According to GGA-PBEsol, hexagonal CuCoNi2 (P-6m2) has an energy of formation of 0.02 eV/atom. At the vdW-DF2 level, trigonal Mo2S3Te (P3m1) (under biaxial strain of -4.5% in the (0001) plane) shows a calculated band gap of 0.48 eV. At the LDA level, rhombohedral Fe6AuSn4 (R-3m) shows a density of states within about 0.4 eV of the Fermi level of 0.780 states/eV per atom, a spin polarisation near the Fermi level of -34.35 % and a largest spin moment on one atom of 2.045 μB. According to GGA-PBEsol, orthorhombic InCuO (Cmme) (external pressure of 1.5 GPa) (remark: doubtful) has a lattice constant b of 8.698 Å, a lattice constant c of 3.684 Å, a density of 6.764 g/cm³ and a change in volume of -4.606 %.